First-principles data

molybdenum (space group Im-3m, no. 229), surface step with line direction [-111] on the (211) plane, unreconstructed, monatomic step, from vicinal (734), terrace width 15.5 Å / PBEsol (remark: the same calculation in r2SCAN+rVV10 missed its lab check) / step energy per repeat unit along the edge: 187 meV / E_step per unit length: 69.0 meV/Å
exchange reaction MoO2Cl2(g) + Si2H6(g) → MoH(O)2Cl(g) + SiH3SiH2Cl(g) / r2SCAN-D4//ωB97X-D3(BJ) (remark: not checked against measurements) / singlet TS enthalpy relative to isolated reactants (T = 298 K): 106.7 kJ/mol
TiN (space group Fm-3m), interstitial F, most stable site, F next to 4 Ti and 4 N / r2SCAN (remark: rough, from a coarse k-mesh) / relaxation volume: 12.9 Å³
zinc- and titanium-codoped wurtzite AlN, with 4.17% and 4.17% of cation sites occupied, respectively, 0 GPa, Al44Zn2Ti2N48 quasirandom supercell, single configuration / LDA (remark: the same calculation in r2SCAN+rVV10 missed its lab check) / thickness coupling coefficient kt²: 8.2 %
gaseous BHMe, name: hydrido(methyl)boron / ωB97M-V//ωB97X-D3(BJ) / B 2p contribution to the orbital occupied by the extra electron at the optimized anion geometry: 59 % / B 2s contribution to the orbital occupied by the extra electron at the optimized anion geometry: 21 % / H 1s contribution to the orbital occupied by the extra electron at the optimized anion geometry: 8 % / fraction of the excess-electron orbital not spanned by the occupied free-atom shells at the anion equilibrium geometry: 10 % / rms radius of the added electron's orbital at the anion equilibrium geometry: 1.9 Å
near-interfacial O_i defect in an a-Al2O3/a-InGa3Zn2O8 stack, within amorphous InGa3Zn2O8, 1.6 Å off interface 2, attached to 1 O in charge state q = +2, to 2 Ga and 1 Zn in charge state q = -2 / HSE06 (remark: one site in one model; includes a wider rearrangement of the stack; this method missed its lab check) / spacing of the (q/q−1) and (q+1/q) charge transition levels, U_eff = ε(q/q−1) − ε(q+1/q), at q = 0: 0.75 eV / spacing of the (q/q−1) and (q+1/q) charge transition levels, U_eff = ε(q/q−1) − ε(q+1/q), at q = -1: -1.06 eV
amorphous 1:1:2 indium-gallium-zinc oxide, In atom (bonded to 4 O and 1 H; to 4 O without the defect; 1.90 Å from the defect) at interstitial H (charge -1; as H on metal; nearest metals Zn at 1.7 Å, In at 1.9 Å, Ga at 2.9 Å, Zn at 3.4 Å and Zn at 3.5 Å) / LAK on r2SCAN geometries (remark: such values missed their lab check, which had only other elements; a learned potential made the glass; usually not the lowest form at this charge) / ¹¹⁵In quadrupole coupling C_Q (eQV_zz/h): 254 MHz
the Y vacancy on Al-terminated D019 Al3Y(10-11), ideal cut, lowest-energy termination / RPBE + transition-state theory with r2SCAN vibrations (remark: the same calculation in r2SCAN missed its lab check on pure metals' adatoms; its lowest form is Al vacancy plus Al on Y's site; a lower path may exist; may not be converged with the cell's size; this ideal face wouldn't be stable in equilibrium; an unusually large prefactor, for which the harmonic approximation is untested) / base-10 logarithm of the defect diffusion coefficient (cm²/s) parallel to [010] at 300 °C: -23.4 / log10 surface mass diffusivity δD [cm³/s], stoichiometric crystal, [010] direction, 100 °C: -49.6 / log10 surface mass diffusivity δD [cm³/s], stoichiometric crystal, [010] direction, 300 °C: -34.5 / log10 surface mass diffusivity δD [cm³/s], stoichiometric crystal, [010] direction, 400 °C: -30.3